DFT results

We ran PBEsol on tetragonal U3Si and found that its spin magnetic moment of U is 0.00 μB.
We ran vdW-DF-cx on UB4 (space group P4/mbm, No. 127) and found that its spin magnetic moment of U is 0.00 μB.
We ran BLYP on UO (space group Fm-3m, No. 225) and found that its spin magnetic moment of U is 1.68 μB.
We ran LAK on AuCu3-type UAl3 and found that its spin magnetic moment of U is 2.39 μB.
When ThSi2-type USi2 is calculated with LDA, the spin magnetic moment of U is 1.15 μB.
We ran HSEsol on URu2Si2 (space group I4/mmm, No. 139) and found that its spin magnetic moment of U is 2.30 μB. Experiment gives it an ordered moment of 0.03 μB (for U, low temperature ordered moment).
We ran rev-vdW-DF2 on UAs2 (space group P4/nmm, No. 129) and found that its spin magnetic moment of U is 1.48 μB. Experimentally, UAs2 (P4/nmm) has an ordered moment of 1.6 μB (for U, 4.2 K).